Calculations on a Si atom (bonded to 3 H and Si) of intact adsorbed Si2H6 on structurally distorted (100)-oriented cubic TaN with a bare surface (at a coverage of 0.65/nm²) with r2SCAN+rVV10 (remark: the thin slab distorts; the surface is metastable, as it has a lower form; at best metastable, as a reacted form is lower) yield a shortest bond length Si-H of 1.48 Å, a longest bond length Si-H of 1.50 Å, a bond length Si-Si of 2.35 Å and a height above the adsorbate-free surface's top heavy atom of 2.8 Å.